Relaxed structures from a DFT study of interstitial Li at the In core of the 90° Shockley partial in InP (F-43m)

They can include metastable forms and reference structures, such as a clean host or a free molecule. Learned potentials proposed many of the starting structures, and made any amorphous part.

The defect in the dipole's cell (In288LiP288, net moment 1 μB), relaxed in r2SCAN:
577
Lattice="20.4103 -20.5032 0.021 22.9027 20.5032 -0.0398 0 0 16.707" pbc="T T T"
P 16.276 -14.091 0.013
In 18.695 -13.24 0.011
P 11.414 -10.664 0.026
P 18.673 -10.678 0.007
P 21.136 -7.264 0.002
In 8.948 -6.37 0.018
In 23.545 -6.4 -0.002
In 30.7 -6.429 0.016
P 30.775 -3.869 0.001
P 37.687 -3.923 -0.004
P 8.848 -3.813 0.017
In 3.961 -2.98 0.011
In 18.935 -2.99 -0.004
In 1.109 0.428 0.013
In 8.175 0.408 0.036
P 36.874 2.937 -0.003
P 22.073 2.991 -0.012
In 24.494 3.867 -0.015
In 39.284 3.851 -0.022
P 24.601 6.422 -0.008
P 31.882 6.362 0.036
P 17.447 6.451 -0.002
In 19.841 7.29 -0.01
In 27.023 7.267 -0.002
In 34.305 7.252 -0.004
P 12.648 9.801 -0.02
P 19.843 9.838 -0.001
P 27.053 9.829 -0.006
In 15.044 10.636 0.023
In 22.24 10.697 -0.011
In 29.472 10.685 0.007
P 29.438 13.249 -0.013
P 22.183 13.252 -0.015
In 17.389 14.036 -0.008
In 24.586 14.105 -0.019
P 24.454 16.661 -0.033
In 19.632 17.498 -0.028
P 3.534 -0.442 0.073
In 31.873 3.779 0.103
P 15.004 13.179 0.077
In 14.578 0.6 0.185
In 33.175 -3.068 0.262
P 33.925 -0.615 0.877
In 12.072 0.587 1.402
P 36 -0.616 1.769
P 12.75 -3.702 1.936
In 12.668 -6.292 2.038
P 30.04 -0.493 1.997
In 25.389 0.445 1.99
P 11.434 3.067 2.009
In 6.736 3.902 2.025
In 13.824 3.99 1.996
In 9.051 7.298 2.017
P 17.619 -17.507 2.097
In 20.026 -16.649 2.1
P 19.909 -14.094 2.097
P 27.077 -14.058 2.068
In 15.025 -13.267 2.103
In 22.313 -13.24 2.093
P 15.034 -10.684 2.097
P 22.283 -10.684 2.089
P 29.446 -10.67 2.072
In 31.858 -9.89 2.083
In 10.214 -9.761 2.119
In 17.461 -9.828 2.098
In 24.681 -9.82 2.087
P 31.845 -7.357 2.087
P 17.517 -7.259 2.1
P 24.719 -7.266 2.085
P 10.229 -7.17 2.106
In 19.944 -6.408 2.092
In 27.119 -6.418 2.081
P 27.225 -3.863 2.072
P 5.22 -3.816 2.111
P 20.1 -3.846 2.096
In 36.515 -3.123 2.102
In 15.287 -2.953 2.053
In 22.526 -2.969 2.078
In 29.622 -3.031 2.085
In 7.64 -2.92 2.142
P 15.937 -0.466 2.085
P 22.946 -0.428 2.057
In 4.773 0.431 2.137
In 18.308 0.423 2.1
In 40.845 0.446 2.052
P 4.381 2.977 2.073
P 18.505 2.981 2.078
P 25.71 2.993 2.06
In 35.542 3.716 2.086
In 28.169 3.824 2.068
In 20.905 3.858 2.082
P 35.506 6.319 2.072
P 21.006 6.413 2.082
P 28.244 6.394 2.08
P 13.848 6.505 2.075
In 30.679 7.242 2.129
In 16.261 7.281 2.084
In 23.41 7.282 2.083
P 16.248 9.819 2.109
P 23.436 9.841 2.081
P 30.705 9.826 2.096
In 18.64 10.672 2.089
In 25.848 10.699 2.081
P 18.584 13.221 2.091
P 25.81 13.26 2.074
In 20.97 14.09 2.076
In 28.225 14.126 2.079
P 20.835 16.643 2.06
In 23.221 17.512 2.053
P 22.842 20.058 2.053
In 34.226 -6.527 2.211
P 33.033 2.88 2.239
P 7.229 -0.381 2.251
P 34.165 -3.996 2.382
In 32.359 0.4 2.635
P 12.343 -0.38 3.864
In 28.833 0.426 4.036
In 37.1 0.422 3.995
In 11.635 -2.884 4.095
P 26.444 -0.438 4.129
P 39.582 -0.438 4.078
Li 12.504 2.152 4.06
P 14.915 2.953 4.116
P 7.847 3.093 4.142
In 39.282 3.838 4.139
In 10.188 4.003 4.111
P 10.248 6.52 4.118
P 24.434 16.648 4.146
In 19.638 17.528 4.139
P 21.222 -17.519 4.187
In 23.618 -16.658 4.188
P 16.274 -14.103 4.185
P 23.502 -14.105 4.182
In 18.692 -13.248 4.183
In 25.892 -13.246 4.173
P 11.419 -10.677 4.197
P 18.675 -10.687 4.18
P 25.851 -10.697 4.174
In 28.246 -9.865 4.166
In 13.831 -9.768 4.176
In 21.088 -9.832 4.178
P 21.139 -7.273 4.175
P 28.248 -7.327 4.171
P 13.859 -7.179 4.155
In 30.66 -6.583 4.18
In 16.312 -6.372 4.185
In 23.544 -6.403 4.17
In 9.029 -6.236 4.198
P 30.641 -4.064 4.157
P 37.702 -3.899 4.202
P 16.434 -3.806 4.191
P 23.686 -3.847 4.165
P 9.062 -3.62 4.205
In 3.933 -2.991 4.189
In 18.904 -2.971 4.178
In 26.092 -2.984 4.159
P 3.534 -0.448 4.181
P 19.367 -0.438 4.234
In 14.813 0.318 4.192
In 1.127 0.433 4.16
In 21.8 0.437 4.175
P 29.358 2.948 4.179
P 22.088 2.988 4.163
P 36.849 2.97 4.157
In 17.33 3.839 4.159
In 24.51 3.858 4.152
P 17.404 6.392 4.176
P 24.618 6.421 4.163
P 31.878 6.354 4.238
In 34.308 7.236 4.166
In 12.656 7.301 4.166
In 19.807 7.252 4.17
In 27.039 7.283 4.164
P 12.641 9.834 4.17
P 19.826 9.807 4.174
P 27.081 9.853 4.164
In 15.052 10.624 4.206
In 22.223 10.679 4.169
In 29.503 10.735 4.175
P 22.171 13.235 4.164
P 29.509 13.32 4.162
In 17.391 14.053 4.185
In 24.573 14.093 4.159
In 31.857 3.771 4.322
P 15.024 13.158 4.255
In 8.323 0.576 4.381
In 32.931 -3.112 4.461
P 32.249 -0.633 5.105
In 10.766 0.511 5.716
P 30.171 -0.633 5.948
P 36.127 -0.492 6.144
In 29.583 -3.124 6.232
In 40.825 0.432 6.164
In 25.361 0.46 6.245
P 11.418 3.025 6.15
In 20.894 3.844 6.245
In 28.136 3.856 6.241
P 13.836 6.427 6.237
In 9.052 7.295 6.229
In 23.407 7.269 6.249
P 25.8 13.243 6.245
In 20.969 14.096 6.25
In 28.214 14.103 6.244
P 20.833 16.653 6.231
In 23.22 17.523 6.234
P 22.857 20.072 6.208
P 17.598 -17.517 6.271
In 20.012 -16.662 6.275
P 19.899 -14.103 6.275
P 27.076 -14.065 6.275
In 15.067 -13.224 6.273
In 22.304 -13.25 6.272
P 15.05 -10.654 6.26
P 22.275 -10.692 6.269
P 29.447 -10.67 6.26
In 31.853 -9.868 6.285
In 10.216 -9.767 6.284
In 17.477 -9.818 6.267
In 24.672 -9.828 6.26
P 17.529 -7.257 6.259
P 24.705 -7.276 6.262
P 31.844 -7.333 6.292
P 10.229 -7.176 6.282
In 19.953 -6.407 6.262
In 27.107 -6.448 6.262
In 12.668 -6.299 6.265
P 20.106 -3.851 6.256
P 27.188 -3.897 6.258
P 5.196 -3.846 6.268
P 12.741 -3.704 6.273
In 22.531 -2.977 6.256
In 36.501 -3.035 6.272
In 7.604 -2.926 6.274
In 15.258 -2.933 6.31
P 6.978 -0.436 6.326
P 22.953 -0.439 6.261
In 4.607 0.424 6.306
In 18.148 0.427 6.315
P 4.371 2.982 6.264
P 18.481 2.975 6.254
P 25.692 3.005 6.251
In 35.633 3.841 6.281
In 6.737 3.891 6.267
In 13.839 3.886 6.259
P 21 6.402 6.256
P 28.234 6.417 6.26
P 35.553 6.405 6.257
In 16.238 7.256 6.271
In 30.667 7.267 6.304
P 16.241 9.799 6.291
P 23.433 9.828 6.254
P 30.7 9.843 6.27
In 18.636 10.655 6.263
In 25.845 10.683 6.252
P 18.59 13.203 6.263
In 34.236 -6.518 6.358
P 15.69 -0.396 6.439
P 33.215 2.939 6.418
P 34.185 -3.981 6.465
In 33.824 0.452 6.814
P 10.551 -0.457 8.082
In 29.125 0.433 8.18
In 37.35 0.398 8.19
In 25.887 -13.2 8.35
P 25.87 -10.653 8.349
In 28.271 -9.814 8.348
P 13.891 -7.226 8.329
P 37.687 -3.924 8.35
P 23.693 -3.839 8.348
In 26.1 -2.959 8.34
In 11.268 -2.929 8.275
P 39.744 -0.451 8.293
P 26.635 -0.433 8.261
In 21.778 0.441 8.331
P 7.933 2.98 8.321
P 22.072 2.99 8.339
P 29.392 2.976 8.307
P 15.01 3.097 8.345
In 10.284 3.9 8.289
In 17.386 3.907 8.35
In 24.493 3.866 8.337
In 39.284 3.85 8.332
P 10.258 6.441 8.293
P 24.6 6.421 8.345
In 12.657 7.26 8.33
In 19.837 7.287 8.347
In 34.305 7.251 8.349
P 12.648 9.796 8.335
P 27.052 9.828 8.347
In 22.238 10.695 8.343
P 29.436 13.247 8.341
P 22.181 13.251 8.339
In 17.388 14.035 8.347
In 24.585 14.104 8.335
P 24.453 16.66 8.321
In 19.632 17.497 8.325
P 21.213 -17.521 8.366
In 23.605 -16.656 8.37
P 16.276 -14.091 8.367
P 23.506 -14.098 8.36
In 18.695 -13.24 8.365
P 11.414 -10.665 8.379
P 18.672 -10.678 8.361
In 13.839 -9.8 8.355
In 21.086 -9.825 8.358
P 21.136 -7.264 8.357
P 28.299 -7.265 8.352
In 8.945 -6.373 8.374
In 16.334 -6.405 8.354
In 23.545 -6.4 8.353
In 30.7 -6.429 8.37
P 16.489 -3.85 8.354
P 30.774 -3.869 8.355
P 8.846 -3.817 8.374
In 3.959 -2.981 8.367
In 18.935 -2.991 8.352
P 19.375 -0.457 8.352
P 3.532 -0.443 8.431
In 1.107 0.427 8.368
In 8.159 0.404 8.406
P 36.874 2.936 8.351
P 17.444 6.446 8.356
P 31.882 6.362 8.389
In 27.023 7.266 8.351
P 19.841 9.835 8.354
In 15.043 10.634 8.38
In 29.471 10.684 8.361
P 15.004 13.177 8.431
In 31.873 3.778 8.456
In 33.174 -3.068 8.616
In 14.542 0.585 8.551
P 33.925 -0.615 9.231
In 12.061 0.593 9.83
P 36 -0.616 10.123
P 12.754 -3.724 10.29
In 25.39 0.445 10.345
P 27.082 -14.059 10.42
In 22.313 -13.241 10.448
P 15.033 -10.685 10.449
P 22.283 -10.684 10.443
P 29.45 -10.682 10.426
In 31.858 -9.891 10.438
In 24.681 -9.82 10.442
P 31.845 -7.358 10.44
P 24.719 -7.267 10.439
In 19.943 -6.408 10.447
In 27.119 -6.419 10.437
In 12.67 -6.305 10.389
P 27.225 -3.863 10.426
In 22.525 -2.969 10.433
In 29.622 -3.031 10.439
In 15.281 -2.932 10.415
P 30.041 -0.493 10.35
P 22.948 -0.429 10.414
In 40.844 0.446 10.406
P 4.392 2.979 10.428
P 11.433 3.038 10.364
P 18.511 2.982 10.433
P 25.71 2.993 10.412
In 35.541 3.715 10.439
In 28.169 3.823 10.421
In 6.752 3.9 10.388
In 13.792 3.949 10.404
In 20.906 3.857 10.434
P 35.505 6.318 10.425
P 21.007 6.412 10.436
P 28.243 6.393 10.433
P 13.844 6.479 10.432
In 9.063 7.281 10.381
In 16.25 7.271 10.445
In 23.409 7.282 10.436
P 23.436 9.841 10.434
P 30.704 9.824 10.449
In 18.637 10.669 10.444
In 25.848 10.698 10.435
P 18.583 13.218 10.444
P 25.809 13.26 10.427
In 20.968 14.089 10.429
In 28.224 14.125 10.434
P 20.834 16.642 10.414
In 23.22 17.511 10.407
P 22.841 20.057 10.408
P 17.618 -17.507 10.452
In 20.026 -16.649 10.456
P 19.909 -14.095 10.451
In 15.024 -13.267 10.456
In 10.212 -9.765 10.472
In 17.46 -9.828 10.452
P 17.517 -7.261 10.456
P 10.229 -7.176 10.46
P 5.219 -3.817 10.465
P 20.099 -3.847 10.452
In 36.515 -3.123 10.455
In 7.64 -2.92 10.501
P 15.909 -0.444 10.468
In 4.773 0.432 10.496
In 18.283 0.425 10.459
In 30.678 7.24 10.482
P 16.246 9.812 10.463
In 34.226 -6.528 10.565
P 7.225 -0.381 10.62
P 33.033 2.88 10.592
P 34.165 -3.997 10.735
In 32.36 0.4 10.989
P 12.326 -0.423 12.214
In 37.101 0.422 12.349
In 11.638 -2.889 12.445
P 39.582 -0.438 12.433
In 28.834 0.426 12.39
P 21.226 -17.518 12.541
In 23.624 -16.659 12.541
P 16.273 -14.102 12.539
P 23.505 -14.106 12.535
In 18.692 -13.249 12.537
In 25.898 -13.249 12.526
P 18.675 -10.688 12.534
P 25.853 -10.699 12.527
In 28.25 -9.871 12.519
In 13.831 -9.771 12.53
In 21.087 -9.832 12.531
P 21.139 -7.274 12.529
P 28.249 -7.331 12.524
P 13.859 -7.184 12.509
In 30.66 -6.584 12.533
In 16.309 -6.369 12.538
In 23.544 -6.403 12.524
P 30.641 -4.064 12.51
P 16.431 -3.804 12.545
P 23.686 -3.848 12.519
In 3.933 -2.991 12.543
In 18.9 -2.968 12.532
In 26.092 -2.983 12.512
P 3.533 -0.448 12.537
P 26.445 -0.438 12.483
In 1.127 0.433 12.515
In 14.721 0.399 12.545
In 21.794 0.437 12.528
P 29.358 2.948 12.533
P 14.93 2.971 12.469
P 22.091 2.988 12.515
P 36.848 2.97 12.511
P 7.877 3.106 12.497
In 17.319 3.836 12.512
In 39.281 3.838 12.493
In 10.265 3.942 12.465
In 24.511 3.858 12.505
P 17.412 6.392 12.529
P 24.618 6.421 12.516
P 10.26 6.481 12.47
In 34.307 7.235 12.519
In 12.654 7.297 12.518
In 19.808 7.255 12.523
In 27.039 7.281 12.517
P 12.642 9.832 12.523
P 19.828 9.809 12.527
P 27.08 9.851 12.518
In 22.224 10.681 12.523
In 29.502 10.733 12.529
P 22.172 13.236 12.517
P 29.507 13.316 12.515
In 17.391 14.053 12.538
In 24.573 14.094 12.513
P 24.434 16.648 12.5
In 19.638 17.528 12.493
P 11.418 -10.678 12.551
In 9.027 -6.239 12.551
P 37.702 -3.899 12.556
P 9.063 -3.63 12.557
P 19.363 -0.436 12.585
P 31.877 6.353 12.592
In 15.051 10.623 12.559
P 15.024 13.157 12.608
In 8.35 0.588 12.74
In 31.856 3.77 12.676
In 32.932 -3.113 12.814
P 32.25 -0.634 13.459
In 10.838 0.586 13.996
P 30.172 -0.632 14.302
P 36.127 -0.492 14.497
In 40.825 0.433 14.518
P 11.441 3.032 14.528
P 17.598 -17.516 14.624
In 20.012 -16.662 14.626
P 19.9 -14.103 14.628
P 27.082 -14.065 14.629
In 22.306 -13.25 14.623
In 15.066 -13.223 14.628
P 15.049 -10.653 14.616
P 22.275 -10.692 14.622
P 29.45 -10.679 14.611
In 31.852 -9.868 14.635
In 10.215 -9.768 14.638
In 17.476 -9.818 14.62
In 24.673 -9.829 14.612
P 17.529 -7.258 14.61
P 24.705 -7.277 14.615
P 31.844 -7.333 14.645
P 10.229 -7.179 14.635
In 19.953 -6.407 14.615
In 27.108 -6.448 14.613
In 12.668 -6.303 14.62
P 20.106 -3.851 14.607
P 27.189 -3.897 14.611
P 5.199 -3.845 14.62
P 12.74 -3.716 14.626
In 29.583 -3.123 14.585
In 22.53 -2.977 14.609
In 36.501 -3.035 14.626
In 7.607 -2.923 14.62
P 22.954 -0.439 14.611
In 25.361 0.46 14.598
P 4.381 2.983 14.616
P 18.493 2.977 14.602
P 25.691 3.005 14.605
In 20.9 3.844 14.598
In 35.632 3.841 14.635
In 6.75 3.89 14.61
In 13.826 3.869 14.561
In 28.135 3.856 14.596
P 13.839 6.42 14.587
P 21.003 6.403 14.608
P 28.233 6.417 14.614
P 35.553 6.405 14.612
In 9.063 7.281 14.569
In 16.236 7.254 14.616
In 23.409 7.27 14.602
P 16.243 9.799 14.644
P 23.434 9.829 14.607
P 30.7 9.842 14.624
In 18.636 10.655 14.615
In 25.846 10.683 14.605
P 18.591 13.204 14.616
P 25.801 13.243 14.598
In 20.97 14.097 14.603
In 28.214 14.105 14.596
P 20.834 16.653 14.585
In 23.22 17.523 14.587
P 22.856 20.073 14.562
In 34.236 -6.518 14.71
In 15.247 -2.919 14.654
P 6.987 -0.433 14.673
In 4.617 0.425 14.657
In 18.131 0.432 14.658
In 30.666 7.266 14.658
P 34.185 -3.981 14.818
P 15.669 -0.381 14.765
P 33.214 2.939 14.772
In 33.825 0.452 15.168
P 10.56 -0.444 16.372
In 29.125 0.433 16.533
In 37.35 0.398 16.543
In 11.265 -2.913 16.612
P 39.744 -0.45 16.647
P 26.634 -0.433 16.614
In 10.276 3.909 16.599
P 21.213 -17.521 16.717
In 23.605 -16.656 16.716
P 23.507 -14.098 16.713
In 25.887 -13.2 16.698
P 25.87 -10.653 16.702
In 13.838 -9.798 16.712
In 21.086 -9.825 16.71
In 28.272 -9.814 16.693
P 28.3 -7.264 16.704
P 13.89 -7.223 16.689
In 16.334 -6.405 16.703
P 16.489 -3.85 16.693
P 23.693 -3.84 16.701
In 26.1 -2.959 16.693
P 19.375 -0.456 16.69
In 21.779 0.442 16.679
P 7.931 2.982 16.681
P 29.392 2.977 16.661
P 15.021 3.109 16.666
In 17.398 3.912 16.69
P 10.258 6.448 16.655
In 12.657 7.266 16.666
